Calculated properties

compound	case	theory	remark	result
Pca2₁ Hf0.5Zr0.5O2 with 3.12% Ca on cation sites, compensated by vacancies on 1.56% of O sites	(001)-oriented film at -3% epitaxial strain, biaxial, one Zr16Hf15CaO63 special quasirandom structure, uniform switching in which polar layers become spacers and vice versa	r2SCAN+rVV10	-	mean anion travel with respect to the cation sublattice 0.576 Å; effective charge per anion over the polarization reversal path -2.07 e
SiH3 adsorbed on Si-terminated tetragonal MoSi2(112) precovered with 7.3 O per nm²	1.24 nm² cell	rev-vdW-DF2	the surface itself rearranges; the layer rearranges into a lower form than its reference; the layer has a lower arrangement that the search missed; may include a further rebuilding of the surface	minimum Si(ads)-Si(surf) bond distance 2.36 Å; longest intra-adsorbate Si-H bond length 1.50 Å